With LDA, we obtain for a (0 1 0)-oriented ordered Cd0.5Zn0.5S0.5Se0.5 surface (Pmc21, orthorhombic) (21.1 Å film) (remark: doubtful: it includes the strain energy of another functional's geometry) a γ_surf of 0.52 J/m².
Calculations on a (0 1 0)-oriented AlGa2Sb3 surface (Imm2, orthorhombic) (13.0 Å film) with RPBE yield a computed minimum vertical band gap of 1.206 eV.
Calculations on C3N3Ta2W4 (Cm, monoclinic) with rev-vdW-DF2 yield an enthalpy of formation of -0.60 eV atom⁻¹.
With PET-OMat-S (machine-learned potential), we obtain for a neutral tin vacancy (next to 4 Si) in ordered Sn0.25Ge0.125Si0.625 (Amm2, orthorhombic) (32-atom cell, from the pure elements) (remark: doubtful: the cell, or its vacuum, may be too small for this result) an energy of formation of 2.53 eV.
With r²SCAN, we obtain for a (0 0 1)-oriented MoNiRu surface (C2/m, monoclinic) (18.0 Å film) a computed energy gap of 0.00 eV.
Calculations on CuAgIn2S4 (Ama2) with HSE06 (remark: doubtful: the step to a band edge, which was taken from another method's bands, may not hold here) yield a computed energy gap of 0.00 eV.
Calculations on a neutral oxygen vacancy (site 3 of 3) in ordered Hf0.25Zr0.75O2 (Immm, orthorhombic) (24-atom cell, from the pure elements) with SevenNet-l3i5 (machine-learned potential) yield an energy of formation of 6.68 eV.
Calculations on a (10-10)-oriented B4 MgO surface (5.7 Å film) with r²SCAN yield an ionization potential (IP) of 5.81 eV. Experimentally, MgO (Fm-3m) has an ionisation energy of 6.7 eV (MIES).
Calculations on a (0 0 1)-oriented face-centered cubic Pd surface (5.8 Å film) with r²SCAN+SOC yield a density of states within about 0.2 eV of the Fermi energy of 2.037 states/eV per atom.
Calculations on a nanosheet of SnTe4Zr (P2/m, monoclinic) (2 layers) with rev-vdW-DF2 yield a density of states within about 0.2 eV of the Fermi energy of 0.387 states/eV per atom.
Calculations on a (1 1 0)-oriented GaNi2Zn surface (P4/mmm, tetragonal) (6.1 Å film) with PBE yield a work function of 4.85 eV.
With PET-MAD-S 1.6 (machine-learned potential), we obtain for a (11-20)-oriented CoOPdSe surface (R3m, rhombohedral) (4.8 Å film) a γ_surf of 0.84 J/m².
Calculations on the (100) surface of PbSn4Se5 (I4/mmm) (4.3 Å film) with PBE yield a ⟨d_NN⟩ of 2.796 Å, a distance between the top and bottom atomic planes of the slab of 2.156 Å and a shortest interatomic distance of 2.784 Å.
With PBE, we obtain for Sc3TiN4 (Pm-3m) a mass per unit volume of 4.520 g/cm3, a ⟨d_NN⟩ of 2.222 Å, a unit cell dimension a of 4.443 Å, a mean Sc–neighbor distance (6 nearest neighbors) of 2.222 Å and a mean Ti–neighbor distance (6 nearest neighbors) of 2.222 Å.
With PBE, we obtain for m-Li2O3Zr an enthalpy of formation of -2.75 eV atom⁻¹. When it is measured, the formation enthalpy is -1760.2 kJ/mol, or -3.0405 eV/atom (298.15 K).
Calculations on a nanosheet of 1T-Te2V (1 layer) with LDA (remark: doubtful: it includes the strain energy of another functional's geometry) yield an enthalpy of formation of -0.24 eV atom⁻¹.
Calculations on substitutional gallium on the silicon site in ordered RuGe0.75Si0.25 (R3, rhombohedral) (1 in 4) with r²SCAN yield a unit cell dimension a of 6.843 Å, a lattice constant c of 8.325 Å, a mean distance between the dopant and its 4 nearest neighbours of 2.516 Å and an atomic volume change ΔΩ/Ω_0 of 0.402 %.
With PBE, we obtain for Pb substituting for Bi in Cu3Sn2Bi (P-3m1) (1 in 6) a unit cell dimension a of 4.270 Å, a lattice constant c of 15.41 Å, a mean distance between the dopant and its 6 nearest neighbours of 2.816 Å and an atomic volume change ΔΩ/Ω_0 of -0.081 %.
Calculations on Ge3SiSn2 (Cm, monoclinic) with PET-OMAD-S (machine-learned potential) yield a mean atomic volume of 25.8 A^3/atom.
Calculations on a (1 1 0)-oriented B1 CrN surface (4.3 Å film) with PBEsol (remark: not the ground state) yield a magnetic moment of 1.01 μB per atom.
Calculations on a (0 0 1)-oriented NbO4Y surface (P2/c, monoclinic) (5.3 Å film) with HSE06@PBE yield an ionization potential (IP) of 8.49 eV.
With PBE, we obtain for K2BrI (P4/mmm) a mean atomic volume of 36.7 A^3/atom.
Calculations on a (0 0 1)-oriented NaCl-type InTe surface (12.3 Å film) with PBE yield a work function of 4.26 eV.
Calculations on AuCu2Ni (P2/m, monoclinic) with EAM (force field) yield a transverse wave speed c_T in a polycrystalline solid of 1.525 km/s and a θ_D from elastic constants of 217.9 K.